First-principles data

When an O atom (bonded to 1 In, 1 Ga and 1 Zn at 1.84 to 2.02 Å) in non-crystalline InGaZnO4 formed by cooling at 270 kelvin per picosecond (defect-free, quenched sample 7) is calculated with HSE06 on r2SCAN geometries (remark: such values missed their lab check; a learned potential made the glass), the C_Q(¹⁷O) is 5.23 MHz.